First-principles data

When monoclinic InGa₃PSb₃ [Cm, no. 8] is calculated with MACE-MPA-0 (machine-learned potential), the lowest optical-branch frequency at the BZ center (negative for an imaginary mode) is 28.18 1/cm.

When monoclinic WAlO₄ [C2/m, no. 12] (-2% biaxial strain parallel to (001)) is calculated with HSE, the lowest optical-branch frequency at the BZ center (negative for an imaginary mode) is 159.7 1/cm.

When scheelite LuVO₄ (under 5 GPa) is calculated with HSE, the lowest optical-branch frequency at the BZ center (negative for an imaginary mode) is 117.2 1/cm.

When trigonal Hg₃ZnS₃Se [P3m1, no. 156] (using the Cd₃ZnS₃Se cell parameters) is calculated with MACE-MPA-0 (machine-learned potential), the lowest optical-branch frequency at the BZ center (negative for an imaginary mode) is 17.89 1/cm.

We ran PET-OMAD-S (machine-learned potential) on orthorhombic Mg₂HgO₃ [Pmmm, no. 47] and found that its lowest optical-branch frequency at the BZ center (negative for an imaginary mode) is -72.77 1/cm.

When wurtzite MgSe is calculated with PBEsol+D3(BJ), the lowest optical-branch frequency at the BZ center (negative for an imaginary mode) is 50.50 1/cm, the average high-frequency dielectric constant is 4.728, the static refractive index n(0) averaged over directions is 2.174 and the extraordinary minus ordinary refractive index is 0.033. In the lab, MgSe (phase not stated) shows a refractive index of 2.48 (at 589 nm). In the lab, MgSe (rock-salt, Fm-3m) shows an electronic permittivity of 5.95.

When rhombohedral FeMnO₃ [R-3, no. 148] is calculated with GGA-PBEsol, the lowest optical-branch frequency at the BZ center (negative for an imaginary mode) is 167.0 1/cm.

We ran HSE on beta-MoGe₂ (uniaxial [100] strain of -3.6%, laterally clamped) and found that its lowest optical-branch frequency at the BZ center (negative for an imaginary mode) is 208.6 1/cm.